First-principles data

| compound | space group | case | theory | remark | result |
|---|---|---|---|---|---|
| Al₂Ga₂InAs₅ | R3m | Ge_As defect (next to 4 Al), doped with 20% germanium | PBEsol | doubtful | net spin moment of the cell 0.192 μB; largest spin moment on one atom 0.032 μB |
| B1 NbC | - | - | PBEsol | - | density of states within about 0.2 eV of the Fermi level 0.362 states/eV per atom; mean Fermi velocity 8.192 10⁵ m/s |